Calculated properties

crystal  symmetry  case  theory  remark  result
BP  F-43m  Sn on B's site at the coherent twin boundary on (111), a rotation twin, charge +1  HSE06 on r²SCAN geometries (VASP)  not checked against measurements; uncertain by about 0.005 eV from the potential step across the fault  segregation energy (on the site nearest the fault plane, negative if bound, from the side of the polar fault on which the guest's energy is lower) -0.140 eV
Ag  Fm-3m  In on Ag's site at the coherent twin boundary on (111)  r²SCAN (VASP)  not checked against measurements  segregation energy (on the site nearest the fault plane, negative if bound) -0.018 eV
cubic Ge  Fd-3m  O on Ge's site at the intrinsic stacking fault on (111), charge 0  PBEsol on rescaled r²SCAN geometries (VASP)  not checked against measurements  segregation energy (on the site nearest the fault plane, negative if bound) -0.162 eV
Au  Fm-3m  Mn on Au's site at the coherent twin boundary on (111)  PBEsol on r²SCAN geometries  not checked against measurements  segregation energy (on the site nearest the fault plane, negative if bound) 0.026 eV; segregation energy (on the lowest site near the fault, negative if bound) 0.003 eV
hexagonal Hf  P63/mmc  interstitial C at the I2 stacking fault on (0001)  RPBE on r²SCAN geometries  not checked against measurements  segregation energy (on the lowest site in the fault, negative if bound) -0.090 eV
cubic GaP  F-43m  N on P's site at the coherent twin boundary on (111), a rotation twin, charge 0  PBEsol on rescaled r²SCAN geometries (VASP)  not checked against measurements  segregation energy (on the site nearest the fault plane, negative if bound) 0.006 eV; segregation energy (on the lowest site near the fault, negative if bound) 0.000 eV
N-terminated ε-TaN(10-11) with one Ta atom 0.6 Å below the surface replaced by Rh  -  -  RPBE on rescaled rev-vdW-DF2 geometries  the same calculation in rev-vdW-DF2 missed its lab check on pure metals; reference state: metastable, as a structure with a displaced host atom lies lower  segregation energy (from the like site 3.7 Å deep, negative if this site is favored) -2.74 eV
cubic HfN  Fm-3m  Mg on Hf's site at the coherent twin boundary through the cations on (111)  PBEsol on r²SCAN geometries  not checked against measurements  segregation energy (on the site nearest the fault plane, negative if bound) 0.921 eV; segregation energy (on the lowest site near the fault, negative if bound) -0.028 eV
cubic Pt  Fm-3m  interstitial H at the coherent twin boundary on (111)  PBEsol on r²SCAN geometries  not checked against measurements  segregation energy (on the lowest site in the fault, negative if bound) -0.059 eV
N in place of one Sc atom 2.6 Å below the Sc-terminated ScSi(010) surface  -  axes c < a < b, N relaxes off the site  RPBE on rescaled rev-vdW-DF2 geometries  the same calculation in rev-vdW-DF2 missed its lab check on pure metals; reference state: run without spin, though it may be magnetic; reference state: metastable, as the impurity lies lower away from the site  segregation energy (from the like site 4.8 Å deep, negative if this site is favored) -0.27 eV
CdSe  P63mc  Cl on Se's site at the I2 stacking fault on (0001), charge +1  r²SCAN (VASP)  not checked against measurements; uncertain by about 0.01 eV from the potential step across the fault  segregation energy (on the site nearest the fault plane, negative if bound, from the side of the polar fault on which the guest's energy is lower) 0.031 eV; segregation energy (on the lowest site near the fault, negative if bound, from the side of the polar fault on which the guest's energy is lower) 0.003 eV
cubic Ir  Fm-3m  Co on Ir's site at the top of the slip by 1/6[11-2] on (111)  RPBE on r²SCAN geometries  not checked against measurements  segregation energy (on the site near the fault that is lowest in r2SCAN, but not in this method, negative if bound) -0.026 eV
cubic ZrN  Fm-3m  B on N's site at the coherent twin boundary through the cations on (111)  PBEsol on r²SCAN geometries  not checked against measurements; the reference site may not be converged  segregation energy (on the site nearest the fault plane, negative if bound) 0.001 eV; segregation energy (on the lowest site near the fault, negative if bound) -0.063 eV
Ru  Fm-3m  S on Ru's site at the intrinsic stacking fault on (111)  r²SCAN (VASP)  not checked against measurements; the reference site may not be converged; a lower structure may be missing  segregation energy (on the site nearest the fault plane, negative if bound) 0.535 eV; segregation energy (on the lowest site near the fault, negative if bound) 0.003 eV
single Sc-for-Cu substitution 1.0 Å under the terminating Al plane of θ-CuAl2(001)  -  Sc relaxes off the site  BEEF-vdW on rescaled rev-vdW-DF2 geometries  the same calculation in rev-vdW-DF2 missed its lab check on pure metals; a whole plane shifted sideways, so it may depend on the slab's size; reference state: in this small cell a structure with slid planes lies lower  segregation energy (from the like site 3.5 Å deep, negative if this site is favored) -0.99 eV
sulfur replacing one titanium atom 1.0 Å below the silicon-terminated (021) face of C49-TiSi2  -  axes a < c < b, S relaxes off the site  BEEF-vdW on rescaled rev-vdW-DF2 geometries  the same calculation in rev-vdW-DF2 missed its lab check on pure metals; the real surface would probably be partly covered by its own adatoms; metastable, as the impurity lies lower away from the site; reference state: metastable, as a structure with a displaced host atom lies lower  segregation energy (from the like site 4.5 Å deep, negative if this site is favored) -2.15 eV